Calculated properties

[LDA (VWN)] TiNbCr4 [F-43m]: density of electronic states g(E) within roughly 0.2 eV on either side of the Fermi level = 0.703 states/eV per atom
[rVV10] Ga3Al3TeSe2S3 [P31m], (0001) biaxial strain, ε = -1%: volume = 25 Å3/atom
[DFT (r2SCAN)] wolframite-type indium orthotantalate, (001) biaxial strain, ε = -1%: lowest q = 0 optical phonon frequency ν_opt (minus sign if imaginary) = 109.4 cm^-1
[HSEsol] B2PSb [R3m], +3% biaxial strain in the (0001) plane: computed VBM–CBM gap = 1.1 eV
[hybrid DFT (HSE06)] NaAlS2 [R3m]: computed VBM–CBM gap = 3.4 eV
[PET-OMAD-S (machine-learned potential)] HfReB2 [Amm2]: bulk modulus K = 236 GPa
[RS-DDH] LaAlCO [R-3m]: computed VBM–CBM gap = 0.9 eV
[DFT (r2SCAN)] Zr4Pt4PbGeSn2 [Cm]: average ε∞ = 16.38, long-wavelength refractive index n∞ averaged over polarisation directions = 4.047